Calculated properties

When Fe3In (Pm-3m) is calculated with MS-B86bl, the formation energy is 0.10 eV atom⁻¹.
We ran DFT-HSE06 on Pd2CuIn (P4/mmm) and found that its density of states N(E) averaged over approximately EF ± 0.2 eV is 0.169 states/eV per atom and its mean carrier speed at the Fermi energy is 8.808 10⁵ m/s.
We ran DFT-PBEsol on MgCd3Zn2O6 (P3m1) and found that its bulk elastic modulus is 114 GPa.
We ran DFT-r2SCAN on MgScNO (P4/mmm) and found that its bulk elastic modulus is 189 GPa.
We ran mBJ on Cs2TlVSe4 (I-42m) (remark: doubtful) and found that its harmonic average of the effective mass of holes over crystal directions is 1.488 m₀.
We ran vdW-DF2 on CaAuAgSi2 (F222) and found that its density of states N(E) averaged over approximately EF ± 0.4 eV is 0.319 states/eV per atom.
When Li2CaMgBr4Cl2 (P1) is calculated with DFT-HSE06, the calculated Eg is 5.86 eV.
When In2Al2PAs3 (Pmm2) is calculated with MACE-MPA-0 (machine-learned potential), the cell volume per atom is 25.5 A^3/atom.
We ran DFT-PBEsol on SrLaAuGa (F-43m) (keeping the CaLaAuGa lattice) (remark: without LO-TO splitting) and found that its highest optical phonon frequency at Γ is 147 cm-1.
When YPtAl (P-62m) is calculated with DFT-r2SCAN, the resistivity ρ at 300 K is 45.2 μΩ·cm.
When GaAl3Sb3As (R3m) is calculated with vdW-DF3-opt1, the calculated Eg is 0.21 eV.
We ran PET-OMAD-S (machine-learned potential) on ZrTa3Al2C2 (P3m1) and found that its c44 is 127.8 GPa, its Poisson's ratio (Voigt–Reuss–Hill average) is 0.227, its longitudinal acoustic velocity (polycrystalline average) is 5.581 km s⁻¹, its S-wave velocity of the polycrystalline material is 3.318 km s⁻¹ and its Debye temperature from elastic wave velocities is 446.2 K.
We ran MACE-MPA-0+D3(BJ) (machine-learned potential) on H4GeNCl3 (R3) (P = 1 GPa) and found that its lowest zone-centre optic mode frequency (negative when imaginary) is 50.55 cm-1.
We ran r2SCAN+D3(BJ) on KMg2BO3Br2 (R32) (remark: doubtful: it includes the strain energy of another functional's geometry) and found that its formation energy is -2.54 eV atom⁻¹.
When Li3H3I2ClBr3 (Cm) is calculated with PBEsol+D3 (remark: doubtful: it includes the strain energy of another functional's geometry), the formation energy is -1.03 eV atom⁻¹.
When Na2TaBiO6 (R3) ((10-10)-plane biaxial strain: +1.6%) is calculated with DFT-r2SCAN, the ε(0) is 41.2.
When Rb2Cu2HfS4 (C222) (+3% uniaxial strain parallel to [001]) is calculated with AM05, the lowest zone-centre optic mode frequency (negative when imaginary) is 48.62 cm-1.
When Al2PAs (R3m) ((0001)-plane biaxial strain: +1.5%) is calculated with PET-OMat-S+D3(BJ) (machine-learned potential), the E(ε) − E(0) is 5.212 meV per atom and the ⟨σ∥⟩ (tension positive) is 2.521 GPa.
We ran DFT-r2SCAN on Hf2CSn MAX phase (P63/mmc) (+6.75% shear strain between [1-100] and [0001]) and found that its density of states N(E) averaged over approximately EF ± 0.2 eV is 0.362 states/eV per atom, its E(ε) − E(0) is 25.26 meV per atom and its shearing stress is 6.545 GPa.
We ran HSEsol on CoSnCl2F4 (P-1) (remark: doubtful) and found that its harmonic average of the effective mass of holes over crystal directions is 3.963 m₀.
When Ga4AlAs3Sb2 (R3m) (biaxially strained by +2.4% in the (10-10) plane, cell otherwise fixed) is calculated with DFT-PBEsol, the lowest zone-centre optic mode frequency (negative when imaginary) is 37.01 cm-1.
When 3R-CuInO2 (+3.6% shear, axes [0001] and [1-100]) is calculated with DFT-PBEsol, the E(ε) − E(0) is 0.985 meV per atom and the shearing stress is 0.645 GPa.
We ran DFT-PBEsol on Tl4SbAsBi2 (I-4) and found that its cell volume per atom is 36.7 A^3/atom.
When W4Ag (I4/mmm) is calculated with EAM (force field) (remark: doubtful: it relaxed to a cell whose proportions differ from the given one's by over 8%), the c44 is 141.0 GPa, the Poisson's ratio (Voigt–Reuss–Hill average) is 0.309, the longitudinal acoustic velocity (polycrystalline average) is 4.892 km s⁻¹, the S-wave velocity of the polycrystalline material is 2.570 km s⁻¹ and the Debye temperature from elastic wave velocities is 336.9 K.